Computed values

| Compound | Case | Theory | Result |
|---|---|---|---|
| β-gallium sesquioxide | pair made of magnesium replacing gallium and iron replacing gallium, charge 0, spin 2, on the Ga site with 6 O at a mean 2.00 Å and the Ga site with 6 O at a mean 2.00 Å, about C1 symmetry, nucleus: Ga with 4 O at 1.82 to 1.88 Å, 3.33 Å from the atom with the most spin | PBEsol on HSE06 geometries | ⁶⁹Ga quadrupolar coupling constant C$_{Q}$ 17.7 MHz; atomic spin population (Voronoi partitioning) 0.009 electrons |
| wurtzite gallium mononitride | iridium replacing gallium, charge +1, spin 1/2, about Cs symmetry, nucleus: Ga with 4 N at 1.93 to 1.99 Å, 3.19 Å from the atom with the most spin, mean of 2 alike | HSE | ⁶⁹Ga quadrupolar coupling constant C$_{Q}$ 13.8 MHz; η$_{EFG}$ 0.38; atomic spin population (Voronoi partitioning) 0.000 electrons; integrated s spin density inside the atomic PAW sphere -0.001 electrons; p-projected spin magnetization within the atom's PAW sphere -0.002 electrons; d-projected spin magnetization within the atom's PAW sphere 0.001 electrons |